We ran DFT (LDA) on WVSe4 in P-6m2, no. 187 (lattice parameters set to WVS4 values) and found that its DOS within ~0.2 eV of EF is 0.514 states/eV per atom and its largest on-site spin moment is 0.000 Bohr magnetons.
When HfMo3N4 in P-3m1, no. 164 is calculated with DFT-r2SCAN, the DOS within ~0.2 eV of EF is 0.354 states/eV per atom.
We ran rev-vdW-DF2 on AlB2-type ZrB2 in P6/mmm and found that its DOS within ~0.2 eV of EF is 0.105 states/eV per atom.
We ran WC on CsCdSb in P4/nmm, no. 129 and found that its DOS within ~0.2 eV of EF is 0.103 states/eV per atom.
When Zr2SiN3 in P-3m1, no. 164 is calculated with DFT-r2SCAN (remark: doubtful: the average over energy may be far from the value at the Fermi level itself, and can even change the other way), the DOS within ~0.2 eV of EF is 0.357 states/eV per atom.
We ran DFT-PBE on PtSiCSn in P3m1, no. 156 (under 6 GPa) and found that its DOS within ~0.2 eV of EF is 0.329 states/eV per atom.
We ran DFT-PBE on WReO6 in P4/mmm (-1.2% biaxial strain in the (001) plane) and found that its DOS within ~0.2 eV of EF is 0.166 states/eV per atom, its energy relative to the unstrained structure is 8.622 meV/atom and its mean biaxial stress (tension positive) is -8.408 GPa.
When VNbO4 in P-4m2, no. 115 (lattice parameters set to LuNbO4 values) is calculated with optB86b-vdW, the DOS within ~0.2 eV of EF is 0.325 states/eV per atom, the spin polarisation of the electronic states near the Fermi level is 85.19 % and the largest on-site spin moment is 1.688 Bohr magnetons.
We ran optB88-vdW on Th2In in I4/mcm, no. 140 and found that its DOS within ~0.2 eV of EF is 1.083 states/eV per atom.
We ran DFT-PBE on MgY4ScIr2 in R-3m, no. 166 and found that its DOS within ~0.2 eV of EF is 0.801 states/eV per atom.
When NiGeSe2 in P4mm is calculated with DFT-PBE (remark: doubtful), the DOS within ~0.2 eV of EF is 0.351 states/eV per atom.
When BeGa in P-6m2, no. 187 (under 8 GPa) is calculated with DFT (LDA), the DOS within ~0.2 eV of EF is 0.325 states/eV per atom.